Computed values

optB88-vdW run on WNi8 in No. 139, +2.4% [100] uniaxial strain, lateral dimensions fixed finished: DOS within ~0.2 eV of EF = 1.217 states/eV per atom